With HISS, we obtain for Li₂MgSnS₄ in P2/m, no. 10 (constrained to the Li₂MgSnSe₄ lattice) a theoretical band gap Eg of 2.1 eV.

Calculations on TaZnGaMg in I4̄m2, no. 119 (constrained to the TaZnGaAl lattice) with HISS yield a lowest optical-branch frequency at the BZ center (negative for an imaginary mode) of 101.6 cm⁻¹.